Computed values

formula & symmetry & case & functional & remark & result \\
\hline
splitting of chemisorbed HCN into adsorbed CN and a hydrogen adatom on Si-terminated Mo$_5$Si$_3$(110) & - & - & harmonic transition-state theory on optB88-vdW//rev-vdW-DF2 & the same calculation in rev-vdW-DF2 missed its lab check on barriers; a much lower path may exist & log₁₀ of the forward rate constant k$_f$ (s⁻¹) at 200 °C 3.8; log₁₀ of the forward rate constant k$_f$ (s⁻¹) at 300 °C 5.6; log₁₀ of the forward rate constant k$_f$ (s⁻¹) at 400 °C 6.8; log10(k$_{rev}$/s⁻¹) at 300 °C, per site at unit coverages 1.9; log10 of the reactive sticking probability at 300 °C 0.0 \\
amorphous oxide with a metal composition of In:Ga:Zn = 2:1:2 & - & O atom (bonded to 2 In, 1 Ga and 1 Zn; 4.00 Å from the defect) at interstitial H (charge +1; as a hydroxyl; nearest metals In at 2.6 Å, In at 2.7 Å, Zn at 2.7 Å, Zn at 2.8 Å and Zn at 3.0 Å) & HSE06 on r²SCAN geometries & such values missed their lab check; a learned potential made the glass; the sign means little, as η is near 1 & C_Q (e²qQ/h) of ¹⁷O 1.06 MHz \\
gas-phase ion-pair formation e⁻ + imidazole → C3H3N2⁺ (SMILES C1=CN=C[N]1) + H⁻ + e⁻ & - & - & r²SCAN-D4//ωB97X-D3(BJ) & not checked against measurements & thermochemical threshold at 0 K 13.16 eV \\
palladium silicide & P$\bar{6}$2m & V_Si–O complex, the lowest of the inequivalent Si sites, O next to 1 Si, host Si displaced off the lattice sites, including the vacancy's formation, O taken from H2O with release of H2, removed Si referred to the pure element & r²SCAN+rVV10 on rescaled r²SCAN geometries & not checked against measurements & energy of solution ΔE$_{sol}$ (ZPE not included) 3.71 eV; ΔE$_{sol}$ (with r2SCAN ZPE correction) 3.46 eV \\
baddeleyite (zirconium oxide) & - & point defect Hg$_{\mathrm{Zr}}$, μ$_{tot}$(q = 0) = 0 μB, μ$_{tot}$(q = -1) = 1 μB, q = 0 in a metastable atomic configuration & r²SCAN & a lower electronic state was found; one charge is never the lowest (negative U); such energies were too low in their lab check & vertical emission energy for radiative capture of an electron by the defect in charge state 0 2.85 eV \\
amorphous oxide with a metal composition of In:Ga:Zn = 2:1:1 & - & O atom (bonded to 2 In and 1 Zn; 3.77 Å from the defect) at interstitial H (charge -1; as a hydroxyl; nearest metals Zn at 2.3 Å, In at 2.6 Å, In at 2.7 Å, In at 3.0 Å and In at 3.0 Å) & r²SCAN & such values missed their lab check; a learned potential made the glass; it may ionize in a larger cell; metals trap two of the electrons, and in HSE06 such forms are almost never as stable as charge +1 & C_Q (e²qQ/h) of ¹⁷O 4.68 MHz; η (EFG) 0.46 \\
polar orthorhombic (Pca21) ZrO2 with K on 6.25% of the cation sites and compensating vacancies on 4.69% of the O sites & - & stress-free, one quasi-random Zr30K2O61 cell & GGA-PBEsol & not checked against measurements; a more distorted form of the stress-free polar phase is lower & computed E$_g$ (counting any defect levels) 3.51 eV \\
(112) cobalt disilicide surface & - & fluorite structure, unreconstructed, stoichiometric, vicinal to (111), terraces terminated by a complete Si-Co-Si trilayer, second most stable edge termination in PBEsol at mid-range chemical potentials, lowest-coordinated atom 5-fold Si & LDA on rescaled PBEsol geometries & not checked against measurements & specific surface energy 2.32 J m-2 \\
silicon & - & Sn$_{\mathrm{Si}}$–Fe$_{\mathrm{i}}$ pair, charge +1, spin 3/2, about C2v symmetry, nucleus: Si with 4 Si at 2.34 to 2.41 Å and 1 Fe at 2.77 Å, 2.77 Å from the atom with the most spin, mean of 4 alike & DD-PBE0 on HSE06 geometries & the isotropic part lacks core polarization & ²⁹Si isotropic hyperfine coupling constant -5.11 MHz; anisotropic ²⁹Si hyperfine constant b (A∥ = a + 2b) -0.45 MHz \\
bare Ru(0001) surface & - & surface Ru atom (bonded to 9 Ru, and to Si of the adsorbate; level with the adsorbate-free surface's top heavy atom; one of 3 alike) beside reacted SiCl2 (split into ClSi (on Ru) and Cl (on Ru)), surface concentration Γ = 0.99 nm⁻² & PBEsol ΔSCF on r²SCAN+rVV10 geometries & its lab check passed, but had no case like this; other products may be lower & Ru 3d5/2 binding energy (referenced to the Fermi level, calibrated to one measured line) 279.60 eV; ruthenium 3d5/2 core-electron binding energy shift (ΔCEBE) from the same level in the substrate -0.40 eV \\
HCl adsorbed on Si-terminated hexagonal MoSi2(10-11) & - & - & rev-vdW-DF2 & some starts fell apart, so it may be short-lived & change in zero-point energy upon adsorption 0.02 eV; net Bader charge of the adsorbate -0.07 e; ΔΦ (after minus before adsorption) at one adsorbate per 1.07 nm² 0.28 eV; highest harmonic vibrational frequency of the adsorbate 2561 cm^-1 \\
α-cristobalite SiO2(101) with 4.9 single silanols per nm² & - & reaction O-SiMe3* + SiH2(NEt2)2 → O-SiH2(NEt2)* + SiMe3(NEt2) (inhibitor's displacement; following O-H* + SiMe3(NMe2) → O-SiMe3* + HNMe2; the grafted Si is bonded to one O of the surface), 1.63 nm² cell & r²SCAN+rVV10 & - & transition-state interatomic distance of the Si–O bond made in the reaction 2.52 Å; transition-state interatomic distance of the Si–N bond made in the reaction 1.96 Å; d(Si–O) at the TS (bond cleaved) 2.22 Å; d(Si–N) at the TS (bond cleaved) 1.88 Å; lower bound on the imaginary mode frequency at the first-order saddle point 83 cm^-1 \\
the gas-phase dissociative electron attachment e⁻ + TiCl3I → TiCl3⁻ + I & - & - & r²SCAN-D4//ωB97X-D3(BJ) & not checked against measurements & thermochemical threshold at 0 K 0.85 eV \\
P impurity at the bcc-Mo Σ13(510)[001] STGB & - & solute replacing Mo at 1.3 Å from the GB plane, coverage of 1 atom per 0.76 nm² & r²SCAN & this method missed its lab check & impurity segregation energy with respect to the substitutional position in bulk Mo (negative = attractive) -1.93 eV \\
Si(CH3)3(N(C(CH3)(NCH(CH3)2))(CH(CH3)2)) adsorbed on Cu(111) & - & - & rev-vdW-DF2 & this method missed its lab check on binding energies & harmonic ΔG$_{ads}$ at 200 °C, 10 Pa 0.51 eV; harmonic ΔG$_{ads}$ at 300 °C, 10 Pa 0.79 eV; harmonic ΔG$_{ads}$ at 400 °C, 10 Pa 1.07 eV \\
interstitial In solute atom in hydrogen-containing amorphous silicon nitride (SiN:H, 20% H) & - & q = +3 e, Fermi level in mid-gap, arithmetic mean over the global-minimum sites of the cells & r²SCAN & not checked against measurements; the glass is a bond-switching model; the guest binds to a flaw of the glass in some cells & E$_{sol}$ (ref. bulk In) 5.11 eV; incorporation energy relative to an isolated In atom 2.72 eV \\
gas-phase dissociative ionization e⁻ + aniline → C6H6N⁺ (SMILES [NH]c1ccccc1) + H + 2 e⁻ & - & - & ωB97M-V//ωB97X-D3(BJ) & - & thermochemical threshold at 0 K 11.85 eV \\
InGaZnO$_4$ in a low-density amorphous state at 5.53 g/cm³ & - & In atom (bonded to 5 O at 2.07 to 2.21 Å), undefected host, quenched structure no. 7 & HSE06 on r²SCAN geometries & such values missed their lab check, which had only other elements; a learned potential made the glass & ¹¹⁵In quadrupole coupling C_Q (eQV_zz/h) 433 MHz \\
D022 titanium trialuminide & - & (110)-oriented D0_22 single crystal, current direction [1$\bar{1}$1], completely diffuse boundary scattering at the surfaces & r²SCAN + a Boltzmann size-effect model & not checked against measurements; its bulk resistivity comes from a calculation that missed its lab check & resistivity of a 5 nm wide square wire at 295 K 38.3 μΩ-cm; resistivity of a 10 nm wide square wire at 295 K 24.0 μΩ-cm; resistivity of a 20 nm wide square wire at 295 K 16.7 μΩ-cm \\
amorphous MoO$_3$, OH coverage 4.1 nm⁻² (native MoOx model) & - & tetrakis(dimethylamido)hafnium adsorbed on a full inhibitor layer of (dimethylamino)trimethylsilane (bound by SiMe3(NMe2) + H* → SiC3H9* + C2H7N; 2.7 per nm²), less one molecule per cell,, lateral cell area 1.46 nm², under 10 Pa of gas & transition-state theory on optB88-vdW//r²SCAN+rVV10 & not checked against measurements; its electronic state is in doubt; one patch of a glass that a learned potential made; with estimated vibrations & base-10 logarithm of the equilibrium fractional coverage of the intact adsorbate at 250 °C, without reactions -0.6 \\
AlN(10$\bar{1}$0) surface with every topmost Al capped by one OH and every topmost N by one H & - & C atom (in C6H18HfN3; bonded to 3 H and N; one of 6 alike) of the adsorbed product of the step O-H* + Hf(NMe2)4 → O-Hf(NMe2)3* + HNMe2, surface concentration Γ = 1.08 nm⁻² & PBEsol ΔSCF on r²SCAN+rVV10 geometries & its lab check passed, but had no case like this; the surface is metastable, as it has a lower form; the product may have lower forms & C 1s core-electron binding energy (CEBE) from the adsorbate-free substrate's vacuum level on a scale anchored to one measured line 289.75 eV \\
antipolar Pbca phase of HfO$_2$ with uncompensated oxygen vacancies at 6.25% of the oxygen sites & - & supercell of Hf$_{32}$O$_{60}$, σ$_{ij}$ = 0 for all components & r²SCAN & not checked against measurements & ΔE vs. Pca2_1 -15.8 meV per formula unit \\
B diffusion in θ-CuAl$_2$ toward the Al-terminated (001) surface & - & 1.4 B nm⁻², initial state: lowest-energy site 2.15–4.3 Å deep, final state: lowest-energy site ≤ 2.15 Å deep & rev-vdW-DF2 & not checked against measurements & overall ΔE‡ (no ZPE correction) 0.56 eV; ZPE-corrected barrier minus uncorrected barrier -0.03 eV; kinetic prefactor (300 °C) 7.5e+12 s⁻¹ \\
pristine Ni(111) surface & - & removal of one surface atom as Ni(g), periodic surface cell, 0.62 nm² in area & RPBE//r²SCAN+rVV10 & not checked against measurements; an upper bound & lowest-energy removal cost among the sites examined, any ligands taken off the surface 5.13 eV \\